Computed values

a-Ga-Zn-O (cation ratio Ga:Zn = 1:5), O atom (bonded to 2 Ga and 1 Zn at 1.84 to 1.88 Å), non-defective cell, melt-quench realization 4 by r2SCAN (remark: such values missed their lab check; a learned potential made the glass) -> oxygen-17 quadrupolar coupling C_Q 4.83 MHz, asymmetry parameter of the nuclear quadrupole interaction 0.43
a-In-Zn-O (cation ratio In:Zn = 1:2), O atom (bonded to 3 In and 1 Zn at 2.07 to 2.33 Å), non-defective cell, melt-quench realization 7 by HSE06 on r²SCAN geometries (remark: such values missed their lab check; a learned potential made the glass) -> oxygen-17 quadrupolar coupling C_Q -1.65 MHz
α-cristobalite SiO2(101) surface with 4.9 single silanol groups/nm², reaction O-SnI3* + H2O → O-SnI2(OH)* + HI (co-reactant's ligand exchange; following O-H* + SnI4 → O-SnI3* + HI; the grafted Sn is bonded to one O of the surface), calculated in a cell of 1.63 square nanometers by transition-state theory on HSE06-D3(BJ)//r²SCAN+rVV10 (remark: r2SCAN+rVV10 missed its lab check on barriers; the products lie above the transition state; the saddle may be that of another motion) -> log10 reaction rate (s⁻¹ per free site, from the gas, 1 Torr, 100 °C) -4.7, log10 reaction rate (s⁻¹ per free site, from the gas, 1 Torr, 200 °C) -3.6, log10 reaction rate (s⁻¹ per free site, from the gas, 1 Torr, 300 °C) -2.9, log10 reaction rate (s⁻¹ per free site, from the gas, 1 Torr, 400 °C) -2.5, common logarithm of the rate coefficient in s⁻¹ for reaction from the adsorbed state at T = 100 °C -2.3, common logarithm of the rate coefficient in s⁻¹ for reaction from the adsorbed state at T = 200 °C 0.6
bare rhodium (111) substrate, band of the rock of CH2 bonded to C and two Rh (one mode per cell) at the reacting site before the step Et* + H* → C2H6 (earlier: C2H6 dissociates at a bond to H), cell covering 1.0 square nanometres by PBEsol (remark: not checked against measurements) -> IR intensity per cell with the field normal to the surface 0.1 km/mol